Compound & Space group & Case & Theory & Remark & Transverse elastic wave velocity in the polycrystal [km s⁻¹] & θ$_D$ from elastic constants [K] \\
\hline
orthorhombic Ru$_2$Pt$_4$CoCu & C222, orthorhombic & - & GGA-PBEsol & - & 2.696 & 375.5 \\
VRe & Imma & - & HSE & - & 3.407 & 472.5 \\
orthorhombic Rb$_2$SiSb$_2$ & Ibam, orthorhombic & - & r²SCAN & - & 1.439 & 140.5 \\
BaSrPb2Se4 & P2/m & - & r²SCAN & - & 2.036 & 212.9 \\
tetragonal Y$_2$Fe$_2$O$_5$ & P4$_2$/m, tetragonal & - & GGA-PBEsol & - & 3.369 & 500.5 \\
tetragonal CoRh$_4$ & I4/m, tetragonal & in the IrRh$_4$ lattice & r²SCAN & - & 2.990 & 413.2 \\
tetragonal TiMn$_4$Mo$_5$ & P4/mmm, tetragonal & - & r²SCAN & doubtful & 2.357 & 324.1 \\
monoclinic ordered AlSe$_{0.5}$S$_{0.5}$ & P2/m, monoclinic & - & r²SCAN & - & 2.577 & 293.1 \\
tetragonal FeIr$_4$Cd$_3$ & P4/mmm, tetragonal & - & HSE & - & 2.184 & 291.1 \\
trigonal Ga$_3$PAsSb & P3m1, trigonal & P3m1 configuration, 25% heteroatomic pairs & PET-MAD-S 1.6 (machine-learned potential) & - & 2.743 & 314.6 \\
Zn4SeSTe2 & No. 40 & - & PET-OMat-S (machine-learned potential) & - & 2.184 & 246.4 \\
tetragonal W$_2$CoPtNi$_2$ & P4mm, tetragonal & - & GGA-PBEsol & - & 2.584 & 368.0 \\